Calculations on a Sr_La center (site 2 of 2) in triclinic La2W2O9 (1 out of 4) with PBEsol+SOC yield a net spin moment of the cell of 0.999 μB, a largest spin moment on one atom of 0.445 μB and a largest orbital moment on one atom, in size of 0.001 μB.
With PET-MAD-S 1.6 (machine-learned potential), we obtain for AuAlS2 (#15) (remark: without LO-TO splitting) a highest zone-center phonon frequency of 462 cm-1.
With r²SCAN+rVV10, we obtain for a neutral Vac_P center (site 1 of 2) in BaMnP2O7 (#2) (44-atom simulation cell, with respect to the elemental phases) a formation energy of 9.33 eV.
Calculations on a neutral Pb vacancy (site 2 of 4) in Pb4SnZnTe6 (P1) (36-atom cell, from the pure elements) with PET-MAD-S 1.6 (machine-learned potential) yield a formation energy of 1.27 eV.
Calculations on a Re_Ni center in Ni2In3 (#164) (1 out of 12) with AM05 (remark: doubtful: it includes the strain energy of another functional's geometry) yield a substitution energy of 2.30 eV.
Calculations on an Au_Ni center (next to 4 Ni, 4 Pd and 4 Pt) in FePtPd2Ni4 (#47) (1 out of 16) with PBEsol yield a density of states within about 0.4 eV of the Fermi level of 1.159 states/eV per atom, a spin polarisation near the Fermi level of -42.17 %, a net spin moment of the cell of 25.07 μB and a largest spin moment on one atom of 3.020 μB.
Calculations on P substituting for S in Rb2CoS2 (Ibam) (5% P) with r2SCAN (remark: not the ground state) yield a density of states within about 0.4 eV of the Fermi level of 0.098 states/eV per atom, a spin polarisation near the Fermi level of -61.41 %, a net spin moment of the cell of 31 μB and a largest spin moment on one atom of 2.497 μB.
Calculations on Ag2CuSn (#123) with r2SCAN yield a lattice constant a of 4.048 Å and a lattice constant c of 4.223 Å.
With WC, we obtain for a (010) slab of Hg2ZnS3 (#36) (thickness t = 3.5 Å) an electron affinity of 4.19 eV.
Calculations on Sr2Ta2O7 (C2/m) with r²SCAN+D3(BJ) (remark: doubtful) yield a hole mass (harmonic mean over directions) of 1.740 m_e.
With vdW-DF2, we obtain for Ti2Pd3 (#12) a density of states within about 0.4 eV of the Fermi level of 0.988 states/eV per atom.
Calculations on a (100) slab of CoPtNi2 (#119) (thickness t = 9.0 Å) with HISS (remark: doubtful: the cells may be in different spin or electronic states, so their differences needn't come from the stated change) yield a density of states within about 0.2 eV of the Fermi level of 0.264 states/eV per atom, a spin polarisation near the Fermi level of -19.14 % and a largest spin moment on one atom of 2.496 μB.
With HSE06, we obtain for a (100) slab of MgZrSn (#129) (thickness t = 10.2 Å) a work function of 3.81 eV.
With MS0, we obtain for a two-dimensional structure of Zr4Se3Te5 (#6) (number of layers: 1) a work function of 4.92 eV.
Calculations on a (100) slab of LaRhNiP2 (#129) (thickness t = 8.1 Å) with HISS yield a density of states within about 0.2 eV of the Fermi level of 0.246 states/eV per atom.
Calculations on Ru9Zn7Sb8 (#225) with PET-MAD-S 1.6 (machine-learned potential) yield a formation energy of -0.22 eV/atom.